DFT results

Crystal; System; Theory; Remark; Result
bare NiAl(110); ordered monolayer of the phosphonic acid C6H7O3P (R-PO(OH)2 → RPO3* + H2, R = phenyl); BEEF-vdW on rev-vdW-DF2 geometries; "this kind of calculation missed its lab check; at one density or more, the molecules pull a cation off the surface, and may etch it"; energetically most favourable coverage on a per-molecule basis, of 3.46 and 4.33 3.46 molecules/nm²
pristine (0001) facet of Co; ordered monolayer of the carboxylic acid C13H23F3O2 (R-COOH → RCOO* + ½ H2, R = 12,12,12-trifluorododecyl); rev-vdW-DF2; this kind of calculation missed its lab check; energetically most favorable coverage on a per-molecule basis (out of 3.17, 3.81 and 4.76) 4.76 molecules/nm²
clean Ta-terminated θ-TaN(0001); ordered monolayer of the phosphonic acid C4H11O3P (R-PO(OH)2 → RPO3H* + ½ H2, R = butyl); BEEF-vdW on rev-vdW-DF2 geometries; "this kind of calculation missed its lab check; at one density or more, a head's P has sunk onto the metal, so it's no plain phosphonate; at one density or more, a proton has passed between the heads, so the equation gives their average form; at one density or more, a packing that reacted further is lower, so the layer may not last"; energetically most favorable coverage on a per-molecule basis (out of 3.36, 3.84 and 4.48) 3.84 molecules/nm²
α-Al2O3(0001) (hydroxylated, 15.3 μ-OH/nm²); ordered monolayer of the silanetriol C6H7F9O3Si (O-H* + R-Si(OH)3 → O-Si(OH)2R* + H2O, R = 1H,1H,2H,2H-perfluorohexyl); optB88-vdW on rev-vdW-DF2 geometries; "this kind of calculation missed its lab check; the silanes aren't cross-linked"; energetically most favourable coverage on a per-molecule basis, of 2.56 and 3.41 3.41 molecules/nm²
pristine (111) facet of Ir; ordered monolayer of the phosphonic acid C12H24F3O3P (R-PO(OH)2 → RPO3H* + ½ H2, R = 12,12,12-trifluorododecyl); optB88-vdW on rev-vdW-DF2 geometries; this kind of calculation missed its lab check; energetically most favorable coverage on a per-molecule basis (out of 3.14, 3.93 and 4.49) 3.93 molecules/nm²
clean RuO2(110) surface; ordered monolayer of the sulfonic acid C8H18O3S (R-SO3H → RSO3* + H*, R = octyl, H* on a surface anion); rev-vdW-DF2; "this kind of calculation missed its lab check; r2SCAN+rVV10's magnetism here may be an artefact; at one density or more, not every molecule is bonded to the surface; at one density or more, protons moved, so the layer isn't quite the equation's product; at one density or more, without spin, though the layer may be magnetic"; energetically most favorable coverage on a per-molecule basis (out of 2.55, 3.4 and 5.1) 2.55 molecules/nm²
bare tetragonal SrTiO3(001), SrO-ended; ordered monolayer of the carboxylic acid C19H38O2 (R-COOH → RCOO* + H*, R = octadecyl, H* on a surface anion); optB88-vdW on rev-vdW-DF2 geometries; this kind of calculation missed its lab check; energetically most favourable coverage on a per-molecule basis, of 3.3 and 4.95 3.30 molecules/nm²
bare (101)-oriented anatase TiO2 substrate; ordered monolayer of the carboxylic acid C7HF5O2 (R-COOH → RCOO* + H*, R = pentafluorophenyl, H* on a surface anion); BEEF-vdW on rev-vdW-DF2 geometries; this kind of calculation missed its lab check; energetically most favorable coverage on a per-molecule basis (out of 2.07, 2.58 and 3.45) 2.58 molecules/nm²